Simulation summary

At the r2SCAN+rVV10//rev-vdW-DF2 level, the splitting of surface-bound HCHO into surface-bound HCO and H on the rhodium (111) surface already carrying 1.9 cyclopentadienyl ligands per square nanometer (cell cross-section 1.57 nm^2) (remark: the same calculation in rev-vdW-DF2 missed its lab check on clean surfaces' barriers; the slab's lower magnetic state isn't used; the clean surface's cell may differ in width) shows an energy of the transition state less that on the clean surface, both relative to the gas of -0.04 eV.
At the r2SCAN+rVV10//rev-vdW-DF2 level, bond cleavage in H$_2$O$_2$* yielding OOH* and H* on the (110) facet of Mo after preadsorption of 2.3 C5H4Et per nm² (cell cross-section 1.75 nm^2) (remark: the same calculation in rev-vdW-DF2 missed its lab check on clean surfaces' barriers; only an estimate, as no saddle converged; the clean surface's cell may differ in width; the clean surface's value is doubtful; the top lies below the separated reactants or products) shows an energy of the transition state less that on the clean surface, both relative to the gas of 0.17 eV.
At the r2SCAN+rVV10//rev-vdW-DF2 level, the reaction Ru(acac)3* → Ru(acac)2* + acac* on Ru(0001) precovered with 5.7 NH per nm² (1.59 nm² cell, acac: acetylacetonate) (remark: the same calculation in rev-vdW-DF2 missed its lab check on clean surfaces' barriers; the barrier may be far too high, as the path may not begin at the reactant's lowest pose; DFT didn't follow the whole path; the clean surface's value is doubtful) shows an energy of the transition state less that on the clean surface, both relative to the gas of 1.62 eV.
According to r2SCAN+rVV10//rev-vdW-DF2, the reaction SiH2I2* → SiH2I* + I* on Si-terminated NbSi2(10-12) precovered with 7.8 CH3O per nm² (1.53 nm² cell) (remark: the same calculation in rev-vdW-DF2 missed its lab check on clean surfaces' barriers; the saddle has no imaginary mode on a rigid slab; the surface itself rearranges; the layer rearranges into a higher form than its reference, and a lower one may exist; it binds differently on the clean surface) has an energy of the transition state less that on the clean surface, both relative to the gas of 4.03 eV.
At the r2SCAN+rVV10//rev-vdW-DF2 level, the dissociation of adsorbed HCOOH to adsorbed CHOH and O on Ir(211) with 1.6 preadsorbed acetylacetonate ligands per nm² (1.82 nm² cell, acac: acetylacetonate) (remark: the same calculation in rev-vdW-DF2 missed its lab check on clean surfaces' barriers; the layer has a lower arrangement that the search missed; counts from the reactant's rearranged layer; the top may be too high, as its layer is in a higher form than the reactant's; the search may have missed a lower arrangement of the layer; the clean surface's cell may differ in width) shows an energy of the transition state less that on the clean surface, both relative to the gas of 0.24 eV.
According to r2SCAN+rVV10//rev-vdW-DF2, the decomposition of Si$_3$H$_8$* to SiH$_3$SiH$_2$* + SiH$_3$* on acac-covered Co/Si-terminated CoSi(100) at 2.6 acac/nm² (1.56 nm² cell, acac: acetylacetonate) (remark: the same calculation in rev-vdW-DF2 missed its lab check on clean surfaces' barriers; the slab's lower magnetic state isn't used; the clean surface's cell may differ in width) has an energy of the transition state less that on the clean surface, both relative to the gas of 2.68 eV.
At the rev-vdW-DF2 level, the reaction Ni(dmap)2* → Ni(CH3N(CH3)CH2C(CH3)O)(dmap)* + H* on Al/Ni-terminated NiAl(110) precovered with 1.8 dmap per nm² (1.64 nm² cell, dmap: 1-dimethylamino-2-propoxide) (remark: this method missed its lab check on clean surfaces' barriers; the barrier may be too high, as the path starts above the reactants' lowest state; the layer rearranges into a higher form than its reference, and a lower one may exist; the search may have missed a lower arrangement of the layer; it binds differently on the clean surface) shows an energy of the transition state less that on the clean surface, both relative to the gas of 1.53 eV.
According to r2SCAN+rVV10//rev-vdW-DF2, the reaction MoH2Cp2* → MoH2(Cp)* + (Cp)* on Si-terminated tetragonal MoSi2(112) precovered with 19.4 Mo per nm² (cell cross-section 1.65 nm^2) (remark: the same calculation in rev-vdW-DF2 missed its lab check on clean surfaces' barriers; the surface itself rearranges; the clean surface's value is doubtful; DFT didn't follow the whole path) has an energy of the transition state less that on the clean surface, both relative to the gas of -4.17 eV.
According to optB88-vdW//rev-vdW-DF2, the splitting of surface-bound Si$_2$H$_6$ into adsorbed SiH$_3$SiH$_2$ and one hydrogen adatom on the silicon-terminated (111) face of NiSi$_2$ precovered with 15.6 nickel atoms per square nanometer (cell cross-section 1.15 nm^2) (remark: the same calculation in rev-vdW-DF2 missed its lab check on clean surfaces' barriers; the surface itself rearranges; it binds differently on the clean surface) has an energy of the transition state less that on the clean surface, both relative to the gas of -1.72 eV.